DFT results

BaBi3Fe3TiO12 [R3, rhombohedral]; r2SCAN+U (remark: without scattering by spins); a-axis lattice thermal conductivity κ_lat at 300 K (r2SCAN+U, phonon BTE): 1.84 W/m-K; b-axis κL at 300 K from the phonon BTE with r2SCAN+U: 1.84 W/m-K; κph ∥ c (300 K, BTE, r2SCAN with Hubbard U): 2.03 W/m-K; largest eigenvalue of κ_lat (r2SCAN+U, phonon BTE, T = 300 K): 2.03 W/m-K; average κL at 300 K without isotope scattering (r2SCAN+U, phonon BTE): 1.91 W/m-K
NiSO4 [Cmcm]; r2SCAN+U (remark: without scattering by spins); a-axis lattice thermal conductivity κ_lat at 300 K (r2SCAN+U, phonon BTE): 13.15 W/m-K; b-axis κL at 300 K from the phonon BTE with r2SCAN+U: 9.55 W/m-K; κph ∥ c (300 K, BTE, r2SCAN with Hubbard U): 9.43 W/m-K; largest eigenvalue of κ_lat (r2SCAN+U, phonon BTE, T = 300 K): 13.15 W/m-K; average κL at 300 K without isotope scattering (r2SCAN+U, phonon BTE): 10.91 W/m-K
Mg2VBr6 [C2/m]; r2SCAN+U+rVV10 (remark: without scattering by spins); a-axis lattice thermal conductivity κ_lat at 300 K (r2SCAN+U, phonon BTE): 3.17 W/m-K; b-axis κL at 300 K from the phonon BTE with r2SCAN+U: 6.97 W/m-K; κph ∥ c (300 K, BTE, r2SCAN with Hubbard U): 2.57 W/m-K; average κL at 300 K without isotope scattering (r2SCAN+U, phonon BTE): 4.68 W/m-K; lattice thermal conductivity κl along the highest-conductivity direction at 300 K, calculated using r²SCAN+U with a dispersion correction: 7.0 W/m-K
CaCo2Mn2O8 [Imm2]; r2SCAN+U (remark: without scattering by spins); a-axis lattice thermal conductivity κ_lat at 300 K (r2SCAN+U, phonon BTE): 9.83 W/m-K; b-axis κL at 300 K from the phonon BTE with r2SCAN+U: 12.55 W/m-K; κph ∥ c (300 K, BTE, r2SCAN with Hubbard U): 10.15 W/m-K; largest eigenvalue of κ_lat (r2SCAN+U, phonon BTE, T = 300 K): 12.55 W/m-K; average κL at 300 K without isotope scattering (r2SCAN+U, phonon BTE): 10.88 W/m-K